[r2SCAN+rVV10] α-cristobalite SiO2(101) with a single-silanol density of 4.9 nm⁻², band of the Si-O stretch of OH bonded to In and Si (one mode per cell) at the reacting site after the step O-SiMe3* + InMe3 → O-InMe2* + SiMe4 (earlier: SiMe3(NMe2) binds at O-H and loses NMe2 as HNMe2), 1.6 nm² cell (remark: the product may have lower forms): average length of the stretching bonds = 1.660 Å, k∥ (Cartesian, interatomic, along the bond) = 21.0 eV/Å²
[r2SCAN+rVV10] clean Si(111)-2×2 with adatoms, band of the Si-H stretch of SiH bonded to two Cl and Si (one mode per cell) at the reacting site after the step SiH2Cl2(g) → SiHCl2* + H* (at an adatom and the nearest rest atom (bare Si and bare Si)), 1.5 nm² cell (remark: the product may have lower forms): average length of the stretching bonds = 1.478 Å, k∥ (Cartesian, interatomic, along the bond) = 17.4 eV/Å²
[rev-vdW-DF2] Ir(111) with no preadsorbed species, band of the Hf-Cl stretch of Cl bonded to Hf (2 modes per cell) at the reacting site after the step HfCl4 → HfCl3* + Cl*, 1.0 nm² cell (remark: the product may have lower forms): average length of the stretching bonds = 2.340 Å
[r2SCAN+rVV10] bare GaN(10-10), band of the antisymmetric Ga-N stretch of N bonded to three Ga and Hf (mixed with the symmetric Hf-N stretch of N bonded to three Ga and Hf; the highest in wavenumber of 3 such; one mode per cell) at the reacting site after the step Hf(NMe2)4 → Hf(NMe2)3* + NMe2*, 1.0 nm² cell (remark: the product may have lower forms): average length of the stretching bonds = 1.938 Å, k∥ (Cartesian, interatomic, along the bond) = 8.2 eV/Å², contrib. of named motion to band = 58 %
[rev-vdW-DF2] zinc-blende ZnS(110), with one H2S for each top Zn, a third of them split into SH and H, band of the S-H stretch of weakly hydrogen-bonded SH2 bonded to Zn (the 2nd highest in wavenumber of 3 such; one mode per cell) at the reacting site before the step S-H* + SiMe3(NMe2) → S-SiMe3* + HNMe2, 1.2 nm² cell: average length of the stretching bonds = 1.380 Å
[rev-vdW-DF2] (0001) surface of β-Si3N4 bearing 6.0 NH2 and 6.0 NH per square nanometer, band of the N-H stretch of weakly hydrogen-bonded NH bonded to two Si (one mode per cell) at the reacting site after the step Ru(dmbd)(CO)3 → Ru(dmbd)(CO)2* + CO (dmbd = 2,3-dimethylbutadiene), 1.5 nm² cell (remark: the product may have lower forms): average length of the stretching bonds = 1.027 Å
[r2SCAN+rVV10] Mo(110) with no preadsorbed species, band of the symmetric C-H stretch of CH3 bonded to Al (one mode per cell) at the reacting site after the step AlHMe2 → AlMe2* + H*, 1.1 nm² cell (remark: the product may have lower forms): average length of the stretching bonds = 1.095 Å, k∥ (Cartesian, interatomic, along the bond) = 29.9 eV/Å²
[rev-vdW-DF2] Ru(0001), with a quarter layer of O in hcp hollows (2×2), band of the antisymmetric Ti-O stretch of O bonded to three Ru and Ti (mixed with the Ru-O stretch of O bonded to three Ru and Ti; one mode per cell) at the reacting site after the step TiCl4 → TiCl3* + Cl*, 1.0 nm² cell (remark: the product may have lower forms): average length of the stretching bonds = 1.882 Å
[r2SCAN+rVV10] OH-terminated amorphous InGaZnO4 (6.9 OH nm⁻²), band of the Si-O stretch of O bonded to Ga and Si (one mode per cell) at the reacting site after the step O-H* + Si2Cl6 → O-Si(SiCl3)Cl2* + HCl (SiCl3 = trichlorosilyl), 1.2 nm² cell (remark: one small patch, and a learned potential made the glass; the product may have lower forms): average length of the stretching bonds = 1.589 Å, k∥ (Cartesian, interatomic, along the bond) = 33.6 eV/Å²
[r2SCAN+rVV10] TiN(111), with a full layer of NH in the places of the next N, band of the symmetric Mo-O stretch of O bonded to Mo (one mode per cell) at the reacting site after the step N-H* + MoO2Cl2 → N-MoO2Cl* + HCl, 0.9 nm² cell (remark: an idealized termination; the product may have lower forms): average length of the stretching bonds = 1.712 Å, k∥ (Cartesian, interatomic, along the bond) = 43.5 eV/Å²
[rev-vdW-DF2] W(110) with no preadsorbed species, band of the symmetric C-H stretch of CH3 bonded to C (one mode per cell) at the reacting site after the step EtSH → SEt* + H* (EtSH dissociates at a bond to H), 1.1 nm² cell (remark: the product may have lower forms): average length of the stretching bonds = 1.102 Å
[r2SCAN+rVV10] α-Al2O3(0001) (hydroxylated, bridging OH: 15.3 nm⁻²), band of the O-H stretch of OH bonded to two Al (the higher in wavenumber of 2 such; 3 modes per cell) at the reacting site before the step O-H* + Si(nPr)Cl3 → O-Si(nPr)Cl2* + HCl, 1.4 nm² cell: average length of the stretching bonds = 0.957 Å, k∥ (Cartesian, interatomic, along the bond) = 51.1 eV/Å²